Q: What does r2SCAN give for an O atom (of a hydroxyl; neighbours Ga at 2.02 Å (which has 5 O), In at 2.06 Å (5 O); H at 0.981 Å; 0.98 Å from the defect) at interstitial H (charge +1; as a hydroxyl; nearest metals Ga at 2.5 Å, Ga at 2.6 Å, Zn at 2.6 Å, In at 2.7 Å and Ga at 2.9 Å) in low-density amorphous InGaZnO4 (5.24 g/cm³) (remark: not checked against measurements; a learned potential made the glass; without the cell's charged background, about 0.2 eV higher per unit of positive charge; with the core hole its sign may differ)?
A: The O 1s XPS binding energy shift (initial-state approximation) referenced to the mean of all O sites in the defect-free film is 0.29 eV and the initial-state chemical shift of the O 1s XPS binding energy from the same atom's defect-free value is 1.09 eV.